DFT results

| formula | symmetry | system | functional | bond distance r_Al–Sb (bond with the largest elongation, ε_tensile = 27.5%) [Å] | bond distance r_Al–Sb (bond with the largest elongation, ε_tensile = 30%) [Å] |
|---|---|---|---|---|---|
| AlSb | F-43m | in tension along [110], other stresses relaxed | DFT-r2SCAN | 2.959 | 2.957 |